According to PW91, CuO in P4_2/mmc (sheared by +1.5% between the [110] and [001] axes) has a D(E) averaged from about 0.2 eV below to about 0.2 eV above EF of 0.563 states/eV per atom and an avg. Fermi velocity vF of 2.916 10⁵ m/s.
According to WC, CdSe in Fm-3m (remark: doubtful) has a D(E) averaged from about 0.2 eV below to about 0.2 eV above EF of 0.162 states/eV per atom.